First-principles data

formula & symmetry & system & functional & remark & result \\
\hline
clean (-111) face of m-ZrO2 & - & reaction TiCl4 → TiCl3* + Cl* (dissociative adsorption), cell area 1.33 nm² & r2SCAN+rVV10 & so low a frequency is only rough & lower bound on the magnitude of the unstable-mode frequency at the transition state 69 cm^-1 \\
cubic Al & No. 225 & random substitution of aluminum by cobalt, concentration of 2.9 per 100 lattice sites, magnetic moments initialized parallel & DFT-PBEsol & - & minimum Co–Co nearest-neighbor distance 3.06 angstrom; closest Co···Al contact 2.57 angstrom; minimum Al–Al nearest-neighbor distance 2.59 angstrom \\
amorphous In-Ga-Zn-O (In:Ga:Zn = 1:1:2) & - & O atom (bonded to 4 Zn; 3.16 Å from the defect) at interstitial H (charge -1; as a hydroxyl; nearest metals Zn at 2.4 Å, In at 2.6 Å, In at 2.7 Å, Ga at 2.9 Å and Zn at 2.9 Å) & HSE06 on r2SCAN geometries & such values missed their lab check; a learned potential made the glass; it may ionize in a larger cell; metals trap two of the electrons, and in HSE06 such forms are almost never as stable as charge +1; includes a lasting rearrangement of the glass & ¹⁷O C_Q -2.88 MHz \\
diamond cubic Si & - & complex formed by a substitutional Pt atom and interstitial C (Pt_Si–C_i), net magnetization 0 μB (q = 0), 1 μB (q = -1), metastable geometry for q = 0 & DFT-HSE06 & the same atoms are lower as another defect; a lower electronic state was found; such values missed their lab check & structural relaxation energy of the q = 0 state from the atomic positions of the q = -1 state 0.34 eV; Huang–Rhys factor in charge state 0, starting from the geometry of charge state -1 16; ħΩ (charge 0, 0/-1 configuration coordinate) 21 meV; structural relaxation energy of the q = -1 state from the atomic positions of the q = 0 state 0.35 eV; Huang–Rhys factor in charge state -1, starting from the geometry of charge state 0 16; ħΩ (charge -1, 0/-1 configuration coordinate) 21 meV \\
the reaction Ti(C6H6)2(g) + 2 SiH3CH3(g) → TiSi2(s) + 2 C6H6(g) + 2 H2(g) + 2 CH4(g) & - & - & optB88-vdW//rev-vdW-DF2 & this method missed its lab check, putting depositions too far uphill & ΔEel for the reaction -2.13 eV; reaction Gibbs energy at 200 °C with all gaseous species at partial pressures of 1 bar -3.62 eV; reaction Gibbs energy at 300 °C with all gaseous species at partial pressures of 1 bar -3.93 eV; reaction Gibbs energy at 400 °C with all gaseous species at partial pressures of 1 bar -4.25 eV \\
RuCp2 adsorbed on bare Ru(0001) & - & coverage 0.99 per nm², intact & r2SCAN+rVV10 & partly dissociated, with a bond stretched by over 18% & adsorption-induced deformation energy of the surface 0.31 eV \\
wurtzite ZnS containing 41.7 at.% calcium relative to total cations & - & fully relaxed, single Zn28Ca20S48 SQS & DFT-HSE06 & this method missed its lab check & computed bandgap (counting any defect levels) 3.28 eV \\
amorphous oxide of In and Ga in the atomic ratio 2:1 & - & O atom (bonded to 3 In and 1 Ga; 2.72 Å from the defect) at an O vacancy (charge +2; the missing O was bonded to 3 In; nearest metals In at 2.2 Å, In at 2.3 Å, In at 2.5 Å, In at 3.4 Å and In at 3.4 Å) & DFT-r2SCAN & such values missed their lab check; a learned potential made the glass & ¹⁷O C_Q -2.53 MHz; EFG asymmetry parameter η 0.44 \\
Si-Si bond cleavage in Si(OH)3-SiF3 (a cluster model of silicon) by OH⁻ in aqueous solution & - & 1 M etchant, 3 more waters treated explicitly, associative channel & ωB97M-V/SMD//B3LYP-D4 & this method missed its lab check & Gibbs free energy of association of the separated reactants into the reactant complex at 25 °C -34.9 kJ/mol; Gibbs energy change at 25 °C on going from the separated reactants to transition state 1 (Si-O formation accompanied by 2 H transfers) 17.8 kJ/mol; ΔG for forming the first intermediate, an adduct, from the separate reactants at 25 °C -39.4 kJ/mol; relative Gibbs energy of TS2 (Si-Si cleavage, 25 °C, separated reactants = 0) -27.0 kJ/mol; Gibbs free energy of the second intermediate (bond cleaved, new group on the central atom) relative to the separated reactants at 25 °C -82.9 kJ/mol; Gibbs free energy of intermediate 3 (bond cleaved, new group on the central atom) relative to the separated reactants at 25 °C -12.2 kJ/mol \\
fluorite CaF2 & - & complex formed by Li substituting for Ca and a vacant Ca site (Li_Ca–Va_Ca), at the global minimum of its migration energy profile & DFT-HSE06 & the pair may not be bound; not checked against measurements & relaxation volume at charge -3, Fermi level at the top of the valence band 26.0 Å^3; Ω_rel for q = -3 with EF at the conduction-band minimum -10.5 Å^3 \\
excess Tl atom dissolved in fluorosilicate glass (SiOF) at 7% F & - & net charge +3, Fermi energy at midgap, cell average over ground-state sites & DD-PBE0 on r2SCAN geometries & not checked against measurements; the glass is a bond-switching model & solution energy referenced to the isolated Tl atom 6.42 eV \\
carbon interstitial (C_i) in the vicinity of the Si(001)–SiO2 interface (structural model 2) & - & depth 1.3 Å in Si (interface 1), bonded to 3 Si in charge state +1 and to 3 Si in charge state -2 & DFT-HSE06 & one site in one model; one charge is only metastable; its rebonding leaves an atom further out short of a bond; this method missed its lab check & E(-1/-2) − EV, with EV of Si 1.46 eV; (-1/-2) charge transition level below the CBM of Si -0.33 eV; thermodynamic transition level ε(-1/-2) relative to the valence band maximum of amorphous SiO2 5.22 eV; energy from the -1/-2 transition level up to the amorphous SiO2 CBM 2.25 eV \\
amorphous SnO2 network & - & one Kr atom, static, min.-energy site, 1 cell, d(center–nearest atom) = 1.43 Å in pristine glass, min. contact d(Kr···O) = 2.61 Å & r2SCAN+rVV10 & a learned potential made the glass; bonds of the glass change & harmonic wavenumber ν̃ of the highest-frequency guest mode in a rigid glass matrix 210 cm^-1; 2nd highest guest harmonic frequency in the frozen-host approximation 110 cm^-1; guest harm. vib. freq. (3rd highest, glass fixed) 80 cm^-1 \\
fluorinated monoclinic HfO2(001), with 7.6 bridging F per nm² & - & surface Hf atom (bonded to 4 O and 2 F, and to N of the adsorbate; 1.1 Å below the adsorbate-free surface's top heavy atom) beside intact adsorbed NF3, coverage 0.95 per nm² & r2SCAN ΔSCF on r2SCAN+rVV10 geometries & its lab check passed, but had no case like this; one of several forms of this termination; the surface is metastable, as it has a lower form; at best metastable, as a reacted form is lower; less sure for a transition metal in a compound & EB(Hf 4f7/2) − EB(substrate Hf 4f7/2) 0.15 eV; Hf 4f7/2 initial-state shift vs. the substrate line -0.16 eV; relaxation contribution to the Hf 4f7/2 chemical shift with respect to the substrate peak 0.31 eV \\
rutile GeO2 & P42/mnm & N on O's site, net spin 1 μB at charge +4 and 0 μB at charge +3, in a metastable form at charge +3 & DFT-r2SCAN & it has rearranged away from the named sites; the same atoms are lower as another defect; one charge is never the lowest (negative U); one charge would lose its carrier to a band & mass-weighted structural difference ΔQ = (Σ mi ΔR_i²)^½ between charge states +4 and +3 2.41 amu^½ Å; largest single-atom relaxation between charge states +4 and +3 0.22 angstrom \\
elementary step Zn(C2H5)2* → Zn(C2H5)* + C2H5* on Mo(110) in the presence of 3.6 preadsorbed C2H5 per nm² & - & supercell area of 1.12 nm² & rev-vdW-DF2 & this method missed its lab check on clean surfaces' barriers; the layer rearranges into a higher form than its reference, and a lower one may exist & transition-state level on the energy profile, with the gas-phase reactant as zero -1.34 eV; ΔETS relative to the clean surface (gas-phase reference for both) 0.31 eV \\
Ruddlesden-Popper Sr4Ti3O10 with 2 Sn for Ti in 2 formula units & - & lowest arrangement found, stress-free, space group P21/c, the ideal Ruddlesden-Popper cell's axes a ≤ b & DFT (LDA) & not checked against measurements; the Ruddlesden-Popper cell can't hold tilts that may lower it; functionals give different space groups & lattice parameter a 3.884 angstrom; b-axis lattice constant 3.884 angstrom; unit-cell dimension c 28.188 angstrom; V/Z 212.60 Å^3; ⟨B–X–B⟩ angle (B = octahedral cation, X = bridging anion) 169.8 deg; largest cell-angle deviation Δθ_max from 90° 0.1 deg \\
amorphous oxide of Ga and Zn in the atomic ratio 5:1 & - & O atom (bonded to 3 Ga; 2.01 Å from the defect) at an O vacancy with one H 2.1 Å away (charge -1; as H on metal; the missing O was bonded to 3 Ga; the metals nearest to the vacant site are Ga at 1.5 Å, Ga at 1.6 Å, Ga at 2.1 Å, Ga at 3.2 Å and Zn at 3.3 Å) & DFT-r2SCAN & such values missed their lab check; a learned potential made the glass; metals trap two of the electrons & ¹⁷O C_Q 3.05 MHz; EFG asymmetry parameter η 0.25 \\
gaseous LaCp2 & - & name: bis(cyclopentadienyl)lanthanum & G0W0@ωB97X-D3(BJ)//ωB97X-D3(BJ) & not checked against measurements & ionization energy of occupied level 1, counted from the highest, degenerate levels grouped 4.5 eV; ionization energy of occupied level 2, counted from the highest, degenerate levels grouped 8.0 eV; ionization energy of occupied level 3, counted from the highest, degenerate levels grouped 8.2 eV; ionization energy of occupied level 4, counted from the highest, degenerate levels grouped 8.5 eV; ionization energy of occupied level 5, counted from the highest, degenerate levels grouped 11.9 eV; ionization energy of occupied level 6, counted from the highest, degenerate levels grouped 12.6 eV \\
[Ni(HO2)(H2O)5]²⁺(aq) & - & octahedral, quartet, ligand bound by 1 O, protonated at O; ligand, in any protonation state: peroxide & ωB97M-V/SMD//B3LYP-D4 with no outer waters & a ligand is largely a radical, so the oxidation state is only formal & IAO net charge q(Ni) 1.41 e; HO2 ligand group charge from intrinsic atomic orbital analysis 0.02 e; IAO charge per coordinated H2O (avg.) 0.12 e; most positive H atomic charge (IAO) 0.449 e; Nα − Nβ on Ni 1.77 \\
a free-standing (-111) film of 6 cation layers cut from monoclinic (P21/c) Hf0.5Zr0.5O2 & - & Hf and Zr in alternate planes, with 2 H2O taken up on each face, doped with 2 Y for Hf and 1 O vacancy per 44 Å² cell, dopants in the second cation layer at the face with the higher vacuum level before doping & r2SCAN+rVV10 & this method missed its lab check & ΔE_seg of Y from the middle of the slab (favorable if < 0) -0.193 eV per Y \\
amorphous Si3N4 with 4.3 F and 4.3 NH per nm² & - & etch step (*N)2(*NH)SiF + HF(g) → (*N)2SiF2···*NH2 (HF adding across the Si-N back bond (to *NH)), at the Si that starts bonded to F at 1.59, N at 1.69, N at 1.80 and N at 1.84 Å, 1.16 nm² cell & r2SCAN+rVV10 & this method missed its lab check on barriers; its edge-sharing tetrahedra may be unusually reactive; one patch of a glass that a learned potential made; one site of one small amorphous model; other bonds change too; the surface is metastable, as it has a lower form & backward barrier 4.10 eV \\
Ge on Si's site near the interface of HfO2/SiO2 on Si(001) & - & in HfO2 (amorphous), distance 0.2 Å to the first SiO2–HfO2 boundary, interface 2, site with 4-fold oxygen coordination & DFT-r2SCAN & one site in one model; shallow levels aren't counted & Fermi-level-independent charge state within the band gap of Si 0.00 e \\
luzonite-type AlAs4Ga3 & - & Mn substituting for Ga (Mn_Ga), chemically ordered alloy & r2SCAN with HSE06 band edges & this method missed its lab check & maximum stable charge state, q_max 0.00 e; lowest thermodynamically stable charge state -1 e \\
orthorhombic Ni2Si & No. 62 & Sb substituting for Si (Sb_Si) & RPBE on r2SCAN geometries & not checked against measurements & Sb impurity formation energy, referenced to bulk Sb and bulk Si 2.02 eV \\
self-supported h-BN sheet one atomic layer thick & - & one impact of a neutral 50 eV Ar atom, incident at 75° from the normal, on a line that passes 1.75 Å from N at the top and 1.78 Å from B at the top, slab at 0 K, at the moment of the greatest force on the projectile & r2SCAN+rVV10 on r2SCAN geometries & not checked against measurements; one trajectory, not a mean & potential energy relative to the slab at rest and the projectile at infinity 2.79 eV \\
excess Sr atom dissolved in porous OSG (SiCOH) at two methyl groups per three Si & - & +2 charge state, average over supercells & DFT-r2SCAN & not checked against measurements; the glass is a bond-switching model & Em for migration 10 Å away from the lowest-energy site 1.34 eV \\
tetragonal PbTiO3(001) thin film (space group P4mm) with gold (001) top and bottom electrodes shorted together & - & 17 cation monolayers, TiO2 terminal planes, fcc Au electrodes at the film's in-plane lattice, atomically sharp monodomain model, planes counted starting at the interface from which P points away & r2SCAN+rVV10 & not checked against measurements; the electrode is strained by up to 5.7% & average Bader charge of the cations in cation plane 1 2.26 e; average Bader charge of the cations in cation plane 2 1.44 e; average Bader charge of the cations in cation plane 3 2.31 e; average Bader charge of the cations in cation plane 4 1.43 e; average Bader charge of the cations in cation plane 5 2.31 e; average Bader charge of the cations in cation plane 6 1.43 e \\
bixbyite In2O3 & No. 206 & complex formed by Mg substituting for In and interstitial F (Mg_In–F_i), charge -1, spin 1/2, on the In site with 6 O at a mean 2.18 Å, about C1 symmetry, nucleus: F with 2 In at 2.13 to 2.16 Å and 1 O at 2.33 Å, part of the defect, 2.33 Å from the atom with the most spin & DFT-HSE06 & a lower, rearranged state exists & integrated spin magnetization in the atom's Voronoi volume 0.048 electrons; atomic s spin population ρs (PAW sphere) 0.001 electrons; p-orbital spin population in the atom's PAW sphere 0.046 electrons \\
cyclo[C(CH3)N(CH3)SiN(CH3)] on NiSi(010), terminated by both Ni and Si, axes b < a < c & - & - & rev-vdW-DF2 & - & longest C-N bond length in the adsorbate 1.53 angstrom; longest N-Si bond length in the adsorbate 2.02 angstrom \\
atomic Cl adsorbed on Si-terminated tetragonal WSi2(112) precovered with 6.4 Br per nm² & - & 1.24 nm² cell & optB88-vdW//rev-vdW-DF2 & the same calculation in rev-vdW-DF2 missed its lab check on clean surfaces; the surface itself rearranges; the layer rearranges into a higher form than its reference, and a lower one may exist; the layer has a lower arrangement that the search missed & adsorption energy ΔE_ads (exothermic negative) -3.26 eV; change in adsorption energy relative to the clean surface (positive = weaker binding) 0.54 eV \\
(110) surface of tungsten, initially bare, with 21.2 hydrogen atoms added per square nanometer & - & recoil ejection of WH from the surface, WH with its shared ligands kicked outward normal to the surface, its W bonded to 10 surface W and 3 surface H atoms, its H atoms making 1 bonds to surface W, W 1.21 Å under the uppermost atom, 0.85 nm², 0 K, one run at 10.95 eV recoil, fragment being the kicked atoms carrying any ligands that held on, minus any that split away & r2SCAN molecular dynamics & - & F_restore on the departing fragment, t = 200.99 fs 0.58 eV/Å; F_restore on the departing fragment, t = 295.12 fs -0.82 eV/Å \\